First-principles data

- hydroxylated α-cristobalite SiO2(101) (single silanols, 4.9 OH/nm²), band of the O-H stretch of hydrogen-bonded OH bonded to Si (the lower in wavenumber of 2 such; one mode per cell) at the reacting site after the step O-H* + SiMe3(OEt) → O-SiMe2(OEt)* + CH4, 1.6 nm² cell: r²SCAN+rVV10 (remark: such values missed their lab check in r2SCAN+rVV10; the product may have lower forms; rough for a hydrogen-bonded group) anharmonic vibrational frequency in the Morse approximation 3189 cm⁻¹
- rutile stannic oxide, Zn incorporated on the Sn sublattice (Zn_Sn), charge -1, spin 1/2, about Cs symmetry, nucleus: Sn with 6 O at 2.06 to 2.07 Å, 4.8 Å from the atom with the most spin, mean of 2 alike: HSE06 spin-up minus spin-down electron count in the atom's Voronoi cell 0.000 electrons